First-principles data

r2SCAN run on ε-Ti2N (P42/mnm) finished: D(E) averaged from about 0.2 eV below to about 0.2 eV above E_F = 0.453 states/eV per atom
PBEsol run on CoFe (P-6m2) (remark: doubtful) finished: D(E) averaged from about 0.2 eV below to about 0.2 eV above E_F = 1.807 states/eV per atom, ⟨v_F⟩ = 2.423 10⁵ m/s